Calculated properties

| crystal | space group | system | theory | ħω of Ar (softer of two modes perpendicular to the path, fixed host) [meV] | higher vibrational energy ħω of Ar perpendicular to the migration path (host atoms fixed) [meV] |
|---|---|---|---|---|---|
| Mo3 Si1 | Pm-3n | interstitial argon diffusion, at the top of the highest barrier on the 3D diffusion pathway, 1 Si and 4 Mo neighboring Ar | r2SCAN meta-GGA | 40 | 51 |